First-principles data

Cu₄TlS₃ (space group P4/mmm), Cuᵢ[0], 32-atom cell by PBEsol => density of states within about 0.4 eV of the Fermi energy 0.409 states/eV per atom
V2W (space group I4/mmm) by PBEsol => density of states within about 0.4 eV of the Fermi energy 1.162 states/eV per atom
Ag2AsS3 (space group Cm), Se substituting for S (next to 2 Ag and 2 As), 1 in 15 by vdW-DF-cx => density of states within about 0.4 eV of the Fermi energy 0.360 states/eV per atom
EuMg₂Sb₂ (space group P3̄m1) by PBEsol => density of states within about 0.4 eV of the Fermi energy 1.425 states/eV per atom, near-E_F spin polarization 96.99 %, largest atomic spin magnetic moment 6.879 μB
Ti₂Nb₅Mo (space group I4/mmm), Hf_Nb (14-fold site), 1 in 20 by HSE06 => density of states within about 0.4 eV of the Fermi energy 1.109 states/eV per atom
NiAs-type aluminum phosphide (space group P6₃/mmc), N_P, 1 in 24 by r²SCAN (remark: doubtful) => density of states within about 0.4 eV of the Fermi energy 0.147 states/eV per atom
WTi₂Si₂C₅ (space group R3m), Ge_C (site 3 of 5), 1 in 20 by rMS-RPBEl => density of states within about 0.4 eV of the Fermi energy 0.310 states/eV per atom
Zr₂V₃Cr (space group R3̄m), Ta_V, 1 in 12 by HSEsol => density of states within about 0.4 eV of the Fermi energy 0.784 states/eV per atom
Fe₄Co₈SiGe₃ (space group Pm3̄m) by MS2 => density of states within about 0.4 eV of the Fermi energy 0.614 states/eV per atom, near-E_F spin polarization -45.78 %, largest atomic spin magnetic moment 2.955 μB
MnFeCoPd₈ (space group Cm) by MVS => density of states within about 0.4 eV of the Fermi energy 0.693 states/eV per atom, near-E_F spin polarization -49.94 %, largest atomic spin magnetic moment 4.118 μB
4Hb-TaSe2 (space group P63/mmc), Au substituting for Ta (site 2 of 2), 1 in 12 by HSE06+D3(BJ) => density of states within about 0.4 eV of the Fermi energy 0.429 states/eV per atom
Sc₁₀Ge₃Te₃ (space group P6̄2m), V_Sc[0] (next to 2 Ge, 10 Sc and 3 Te), 32-atom cell by r²SCAN => density of states within about 0.4 eV of the Fermi energy 0.815 states/eV per atom